DFT results

At the DFT-PBEsol level, the Si_i defect in cubic AlAs (in the lowest-energy configuration along its migration path) (remark: not checked against measurements) shows a relaxation volume for q = +2, E_F at the VBM of 11.9 Å^3 and a defect relaxation volume in charge state +2 at E_F = E_CBM of 4.4 Å^3.

At the DFT-HSE06 level, a C_Si-Ga_Si pair in 4H-SiC (lowest formation energy configuration for each q) (remark: not checked against measurements) shows a relaxation volume for q = -1, E_F at the VBM of -5.6 Å^3, a defect relaxation volume in charge state -1 at E_F = E_CBM of -6.0 Å^3, a dE_f/dε_∥ ((001) biaxial strain, tension positive, charge state -1, E_F = E_VBM) of 189 meV/%, a lowest slope of formation energy vs. tensile strain among defect orientations, uniaxial stress along [100], charge -1, Fermi level at the valence band maximum of 72 meV/% and a formation energy change per unit tensile strain under [100] uniaxial stress, highest value over orientations, q = -1, E_F at the valence band maximum of 76 meV/%.

According to DFT-r2SCAN, Al on Si's site next to Al on Si's site in HfSiO4 (I41/amd) (in its lowest form at each charge) (remark: not checked against measurements) has a relaxation volume of the defect with charge 0 of 8.4 Å^3, a formation energy sensitivity to equibiaxial tensile strain in the (001) plane for the defect with charge 0, ∂E_form/∂ε of -31 meV/%, a strain derivative of the defect formation energy for uniaxial stress along [100] (tensile strain positive), charge state 0, minimum over defect orientations of -33 meV/% and a highest slope of formation energy vs. tensile strain among defect orientations, uniaxial stress along [100], charge 0 of 4 meV/%.

According to DFT-r2SCAN, a Sc_Hf-W_Hf pair in monoclinic HfO2 (lowest formation energy configuration for each q) (remark: not checked against measurements) has a relaxation volume for q = -1, E_F at the VBM of -1.3 Å^3 and a defect relaxation volume in charge state -1 at E_F = E_CBM of -2.2 Å^3.